RhNi4 (space group I4/mmm), -2% biaxial strain in the (001) plane by rVV10 → density of states within about 0.2 eV of the Fermi level 1.536 states/eV per atom, spin polarisation near the Fermi level -61.12 %, largest spin moment on one atom 0.727 μB, orbital moment of the most magnetic element 0.056 μB, energy relative to the unstrained cell 7.645 meV/atom, mean in-plane stress, positive in tension -5.550 GPa